Calculated properties

Crystal & Symmetry & System & Functional & Remark & Result \\
\hline
CH3F on a clean germanium (100) surface, p(2×2) reconstruction with asymmetric (buckled) dimers & - & molecular adsorption, coverage 0.78 nm⁻² & ωB97M-V//r2SCAN+rVV10 & the same calculation in r2SCAN+rVV10 missed its lab check & ΔE_ads (negative means binding) -0.51 eV \\
isolated system of one neutral sodium atom and one neutral barium atom & - & lowest electronic state identified & scalar-relativistic r2SCAN & - & energy of the highest occupied orbital at an internuclear distance of 3 Å -2.29 eV; energy of the highest occupied orbital at an internuclear distance of 3.25 Å -2.61 eV; energy of the highest occupied orbital at an internuclear distance of 3.5 Å -2.65 eV \\
clean NiAl(110) & - & O atom (bonded to C, and to Al of the surface) of intact adsorbed HCOOH, areal coverage of 1.08 per square nanometer & r2SCAN ΔSCF on r2SCAN+rVV10 geometries & not checked against measurements & chemical shift of the oxygen 1s binding energy relative to oxygen bonded to carbon in HCOOH vapour, corrected by adding the work function of the adsorbate-free surface -3.45 eV; O 1s CLS in the initial-state approximation, relative to O bonded to C in gas-phase HCOOH, after addition of the adsorbate-free slab's work function 0.26 eV; screening term in ΔEB(O 1s) relative to C-bound O in HCOOH(g), with the adsorbate-free work function φ added to the Fermi-referenced EB -3.71 eV \\
single Ni atom on freestanding 1H-WS2 monolayer with two adjacent S vacancies in the top S layer & - & where the adatom comes to rest from above, 2D periodic sheet model with 79 atoms & r2SCAN+rVV10 & - & E_HOMO vs. vacuum level on the side with the atom -5.67 eV; LUMO energy relative to the vacuum level on the atom's side -4.45 eV \\
hydrogenated amorphous silicon carbonitride (a-SiCN:H, 39 at.% H, Si36N22C28H54 cell) & - & one Xe atom, transition-state structure in one cell's limiting constriction, whose centre lies 2.03 Å from the nearest atom of the undistorted network, shortest contact 2.32 Å from guest Xe to host H & r2SCAN+rVV10 & the glass is a bond-switching model & Bader topological charge of Xe 0.04 e; max. atomic displ. (host atoms) 0.66 Å; host strain energy 0.66 eV \\
ruthenium monoaluminide & #221 & [011]-oriented step edge on the aluminum-terminated (100) face, unreconstructed, one layer high, from the vicinal (6 -1 1) surface with terraces 12.6 Å wide, third lowest-energy edge termination in PBEsol at midway chemical potentials, whose least coordinated atom is Al with 7 neighbours, with 1 fewer Al atom per period than the crystal and its terraces would have & LDA on rescaled PBEsol geometries & such dipoles came out smaller than the few measured ones & electric dipole moment of one repeat length of step (positive for work function change ΔΦ < 0) -0.928 D \\
acetic acid adsorbed on bare monoclinic HfO2(001) & - & molecular adsorption, coverage 0.95 nm⁻² & r2SCAN+rVV10 & the surface is metastable, as it has a lower form; at best metastable, as a reacted form is lower in r2SCAN+rVV10; a bond of the surface opens & ΔE_ads (negative means binding) -2.92 eV \\
In-Ga-Zn oxide (amorphous, 4:1:1 metal atomic ratio) & - & O atom (bonded to 1 In, 1 Ga and 2 Zn; 2.56 Å from the defect) at an O vacancy (charge 0; the missing O was bonded to 3 In and 1 Zn; nearest metals In at 1.9 Å, In at 2.0 Å, In at 2.4 Å, Zn at 2.7 Å and Ga at 3.6 Å) & LAK on r2SCAN geometries & such values missed their lab check; a learned potential made the glass; it may ionize in a larger cell & ¹⁷O QCC (C_Q) -2.99 MHz \\